First-principles data

DFT-PBE run on Mg2TeSe [No. 129], 2 + 2 superlattice (remark: doubtful) finished: static permittivity = 39